Calculations on a slab model of the (010) surface of intermetallic PtNi2 (~11 Å thick, outermost Ni replaced by Pd) with DFT (PBEsol) yield a net spin moment of 0.5 μB per atom.
Calculations on a neutral vacancy on the hydrogen sublattice in NaCl-type KH (32-atom simulation cell) with DFT (PBEsol) yield a total magnetic moment per cell of 1 Bohr magnetons and a maximum site-projected spin moment of 0.014 Bohr magnetons.
With DFT (PBEsol), we obtain for a (110)-oriented surface of zirconium gold carbide Zr3AuC (space group Cmcm, #63) (9.7 Å thick layer) a work function Φ of 3.2 eV.
Calculations on a neutral vacancy on the lutetium sublattice (8-fold site) in lutetium silicide Lu5Si3 (space group P6_3/mcm, #193) (lutetium-rich, 32 atoms/cell) with r2SCAN+D3(BJ)+SOC (remark: doubtful: it includes the strain energy of another functional's geometry) yield a defect formation energy of 2.6 eV.
Calculations on the intermetallic Zr4NbPd3(110) surface (space group P4/mmm, #123) (7.2 Å thick layer) with r2SCAN+D3(BJ) yield a DOS within ~0.2 eV of EF of 1.275 states/eV per atom.
Calculations on Cd substituting for Li in NaLiPo (space group P4/nmm) (1 in 8) with HSE06 hybrid DFT (remark: doubtful: it includes the strain energy of another functional's geometry) yield an energy of substitution of 2.2 eV.
With DFT-LDA, we obtain for Sn substituting for Ge (site 1 of 2) in Si3CGe2 (space group P3m1) (1 in 8) (remark: doubtful: it includes the strain energy of another functional's geometry) an energy of substitution of 1.1 eV.
With r2SCAN meta-GGA, we obtain for the BiCaO2Cl(010) surface (space group P2_1/m, #11) (4.1 Å thick layer) an electron affinity (EA) of 2.8 eV.
With DFT (PBEsol), we obtain for a neutral Ge vacancy (site 1 of 2) in HfTiGe2O8 (space group Cm) (36-atom cell) a total magnetic moment per cell of 4 Bohr magnetons and a maximum site-projected spin moment of 1.031 Bohr magnetons.
Calculations on intermetallic Ti4MoNi (space group P4/mmm, #123) with DFT (PBEsol) yield a DOS within ~0.2 eV of EF of 1.346 states/eV per atom.
In experiments on Sb2Se1.5Te1.5 (alloy), the optical gap is 0.09 eV (optical properties). Calculations on ordered Sb2Se1.5Te1.5 (space group Cm, #8) with HSE06+D3(BJ) yield a calculated largest Eg near the Fermi energy of 0.385 eV and a calculated HOMO-LUMO gap of 0.385 eV.
Calculations on rhodium on the titanium site (8-fold site) in titanium silicide Ti5Si3 (space group P6_3/mcm, #193) (substitution level 1/20) with DFT (PBEsol) yield a DOS within ~0.4 eV of EF of 0.738 states/eV per atom.
With DFT (PBEsol), we obtain for gold on the scandium site in CrB-type ScSi (substitution level 1/14) a DOS within ~0.4 eV of EF of 0.509 states/eV per atom.
With DFT (PBEsol), we obtain for ordered Cd0.8Zn0.2S0.8Te0.2 (space group Imm2, #44) an arithmetic mean of the Voigt and Reuss shear moduli of 17.79 GPa, a VRH-averaged elastic modulus E of 48.51 GPa, a Voigt-Reuss-Hill Poisson ratio ν_VRH of 0.363, a longitudinal sound speed in the polycrystalline material of 4.034 km s⁻¹ and a speed of sound (shear waves, polycrystal) of 1.870 km s⁻¹.
With r2SCAN+rVV10, we obtain for a (001)-oriented surface of copper zirconium fluoride CuZrF6 (space group C2/m, #12) (12.4 Å thick layer) an ionization energy of 8.0 eV.
With PET-MAD-S 1.6 (machine-learned potential), we obtain for the Si2CGe(010) surface (space group Cm, #8) (10.0 Å thick layer) an E_surf of 1.2 J/m2.